r²SCAN predicts that a Ga atom (bonded to 4 O; 3.58 Å from the defect) at interstitial H (charge -1; as H on metal; nearest metals Zn at 1.7 Å, Ga at 1.7 Å, Zn at 2.6 Å, Ga at 3.2 Å and In at 3.3 Å) in non-crystalline In–Ga–Zn oxide with [In]:[Ga]:[Zn] = 1:1:2 (remark: such values missed their lab check; a learned potential made the glass; usually not the lowest form at this charge; includes a lasting rearrangement of the glass; the sign means little, as η is near 1) has a quadrupole coupling C_Q of ⁷¹Ga of 15.9 MHz and a field-gradient asymmetry η of 1. r2SCAN with semicore states predicts that a Ga atom (bonded to 5 O at 1.86 to 2.02 Å) in non-crystalline In–Ga–Zn oxide with [In]:[Ga]:[Zn] = 1:3:2 (defect-free, quenched sample 6) (remark: such values missed their lab check; a learned potential made the glass) has a quadrupole coupling C_Q of ⁷¹Ga of -8.7 MHz. LAK on r2SCAN geometries predicts that a Ga atom (with a share of the trapped electrons; neighbours O at 1.91, 1.93 and 1.94 Å; nearest metal Ga at 2.65 Å; 1.49 Å from the defect) at an O vacancy (charge 0; the missing O was bonded to 2 Ga and 1 Zn; nearest metals Ga at 1.4 Å, Ga at 1.5 Å, Zn at 2.1 Å, Zn at 3.1 Å and Ga at 3.1 Å) in amorphous Ga-Zn oxide (Ga:Zn = 2:1) (remark: such values missed their lab check; a learned potential made the glass) has a quadrupole coupling C_Q of ⁷¹Ga of 25.1 MHz and a field-gradient asymmetry η of 0.53. r²SCAN predicts that a Ga atom (bonded to 4 O; 3.15 Å from the defect) at an O vacancy with two H 2.1 and 4.1 Å away (charge +2; as one H on metal and a hydroxyl; the missing O was bonded to 1 In and 2 Ga; the metals nearest to the vacant site are Ga at 2.4 Å, In at 2.5 Å, Ga at 2.6 Å, In at 3.2 Å and In at 3.3 Å) in non-crystalline In–Ga–Zn oxide with [In]:[Ga]:[Zn] = 3:2:1 (remark: such values missed their lab check; a learned potential made the glass) has a quadrupole coupling C_Q of ⁷¹Ga of 26.5 MHz and a field-gradient asymmetry η of 0.89. r2SCAN with semicore states gives a Ga atom (bonded to 4 O at 1.83 to 1.88 Å) (the higher in coupling of 2 such) in amorphous Ga2O3 (defect-free, quenched sample 6) (remark: such values missed their lab check; a learned potential made the glass) a quadrupole coupling C_Q of ⁷¹Ga of 11.2 MHz. r2SCAN with semicore states gives a Ga atom (bonded to 4 O at 1.82 to 1.91 Å) (the higher in coupling of 2 such) in amorphous GaZnO_x (Ga/Zn = 5/1) (defect-free, quenched sample 3) (remark: such values missed their lab check; a learned potential made the glass) a quadrupole coupling C_Q of ⁷¹Ga of 20.5 MHz. r²SCAN gives a Ga atom (bonded to 4 O; 3.57 Å from the defect) at interstitial H (charge -1; as H on metal; nearest metals Zn at 1.7 Å, Zn at 2.0 Å, In at 2.4 Å, In at 2.8 Å and Ga at 3.6 Å) in amorphous In-Ga-Zn oxide (In:Ga:Zn = 2:3:1) (remark: such values missed their lab check; a learned potential made the glass; usually not the lowest form at this charge; includes a lasting rearrangement of the glass; the sign means little, as η is near 1) a quadrupole coupling C_Q of ⁷¹Ga of -12.8 MHz and a field-gradient asymmetry η of 0.91. r²SCAN predicts that a Ga atom (bonded to 4 O; 3.90 Å from the defect) at an O vacancy (charge +2; the missing O was bonded to 3 In and 1 Ga; nearest metals In at 2.0 Å, In at 2.1 Å, Ga at 2.3 Å, In at 2.5 Å and Ga at 3.3 Å) in amorphous InGaO_x (In/Ga = 1/1) (remark: such values missed their lab check; a learned potential made the glass) has a quadrupole coupling C_Q of ⁷¹Ga of 22.9 MHz and a field-gradient asymmetry η of 0.54. LAK on r2SCAN geometries predicts that a Ga atom (bonded to 5 O; to 4 O without the defect; 3.50 Å from the defect) at an O vacancy (charge 0; the missing O was bonded to 1 In, 1 Ga and 1 Zn; nearest metals Ga at 1.6 Å, In at 1.6 Å, Zn at 2.0 Å, In at 3.3 Å and Zn at 3.4 Å) in amorphous In-Ga-Zn oxide (In:Ga:Zn = 2:1:2) (remark: such values missed their lab check; a learned potential made the glass) has a quadrupole coupling C_Q of ⁷¹Ga of -10.2 MHz. r²SCAN gives a Ga atom (bonded to 4 O; 1.70 Å from the defect) at an O vacancy (charge +2; the missing O was bonded to 3 Ga; nearest metals Ga at 1.7 Å, Ga at 2.1 Å, Ga at 2.2 Å, Ga at 2.5 Å and Ga at 3.3 Å) in amorphous InGaO_x (In/Ga = 1/5) (remark: such values missed their lab check; a learned potential made the glass; the sign means little, as η is near 1) a quadrupole coupling C_Q of ⁷¹Ga of 13.0 MHz and a field-gradient asymmetry η of 0.99. LAK on r2SCAN geometries gives a Ga atom (bonded to 4 O at 1.79 to 1.88 Å) in amorphous GaZnO_x (Ga/Zn = 1/1) (defect-free, quenched sample 6) (remark: such values missed their lab check; a learned potential made the glass) a quadrupole coupling C_Q of ⁷¹Ga of -19.7 MHz. r²SCAN gives a Ga atom (bonded to 4 O; 3.19 Å from the defect) at interstitial H (charge -1; as H on metal; nearest metals Ga at 1.6 Å, Zn at 2.6 Å, Ga at 2.8 Å, Zn at 2.9 Å and In at 3.0 Å) in non-crystalline In–Ga–Zn oxide with [In]:[Ga]:[Zn] = 1:2:1 (remark: such values missed their lab check; a learned potential made the glass; usually not the lowest form at this charge; includes a lasting rearrangement of the glass) a quadrupole coupling C_Q of ⁷¹Ga of 26.6 MHz and a field-gradient asymmetry η of 0.68. LAK on r2SCAN geometries predicts that a Ga atom (bonded to 4 O; 3.54 Å from the defect) at an O vacancy with one H 2.5 Å away (charge -1; as H on metal; the missing O was bonded to 1 Ga and 2 Zn; the metals nearest to the vacant site are Zn at 1.3 Å, Ga at 1.7 Å, Ga at 2.8 Å, Zn at 2.9 Å and Zn at 3.4 Å) in amorphous In-Ga-Zn oxide (In:Ga:Zn = 1:3:6) (remark: such values missed their lab check; a learned potential made the glass; metals trap two of the electrons, and in HSE06 such forms are almost never as stable as charge +1) has a quadrupole coupling C_Q of ⁷¹Ga of 12.3 MHz. LAK on r2SCAN geometries predicts that a Ga atom (bonded to 4 O; 3.14 Å from the defect) at interstitial H (charge -1; as a hydroxyl; nearest metals Ga at 2.4 Å, In at 2.5 Å, Ga at 2.7 Å, Zn at 2.7 Å and In at 2.7 Å) in non-crystalline In–Ga–Zn oxide with [In]:[Ga]:[Zn] = 2:1:1 (remark: such values missed their lab check; a learned potential made the glass; metals trap two of the electrons, and in HSE06 such forms are almost never as stable as charge +1; includes a lasting rearrangement of the glass) has a quadrupole coupling C_Q of ⁷¹Ga of -16.3 MHz. HSE06 on r2SCAN geometries gives a Ga atom (bonded to 5 O; 3.65 Å from the defect) at interstitial H (charge +1; as a hydroxyl; nearest metals Ga at 2.4 Å, In at 2.8 Å, Ga at 2.8 Å, In at 3.0 Å and Ga at 3.1 Å) in amorphous InGaO_x (In/Ga = 1/2) (remark: such values missed their lab check; a learned potential made the glass) a quadrupole coupling C_Q of ⁷¹Ga of 18.9 MHz. LAK on r2SCAN geometries gives a Ga atom (neighbours O at 1.81, 1.89 and 1.90 Å; H at 1.62 Å; nearest metal Ga at 2.98 Å; 1.62 Å from the defect) at an O vacancy holding one H (charge +1; as H on metal; the missing O was bonded to 1 Ga and 3 Zn; nearest metals Ga at 1.8 Å, Zn at 2.3 Å, Zn at 2.4 Å, Zn at 2.5 Å and Zn at 3.6 Å) in amorphous Ga-Zn oxide (Ga:Zn = 1:2) (remark: such values missed their lab check; a learned potential made the glass; the sign means little, as η is near 1) a quadrupole coupling C_Q of ⁷¹Ga of 12.2 MHz and a field-gradient asymmetry η of 0.99. r²SCAN gives a Ga atom (bonded to 4 O; 3.92 Å from the defect) at an O vacancy holding one H (charge +1; as H on metal; the missing O was bonded to 3 Ga; nearest metals Ga at 1.8 Å, Ga at 2.0 Å, Ga at 2.5 Å, Ga at 3.4 Å and In at 3.6 Å) in amorphous In-Ga-Zn oxide (In:Ga:Zn = 1:4:1) (remark: such values missed their lab check; a learned potential made the glass) a quadrupole coupling C_Q of ⁷¹Ga of -17.7 MHz and a field-gradient asymmetry η of 0.69. r²SCAN predicts that a Ga atom (bonded to 4 O; 3.48 Å from the defect) at interstitial H (charge -1; as H on metal; nearest metals Ga at 1.6 Å, In at 2.5 Å, In at 2.8 Å, In at 3.0 Å and Ga at 3.2 Å) in amorphous InGaO_x (In/Ga = 2/1) (remark: such values missed their lab check; a learned potential made the glass; usually not the lowest form at this charge) has a quadrupole coupling C_Q of ⁷¹Ga of -20.8 MHz and a field-gradient asymmetry η of 0.40.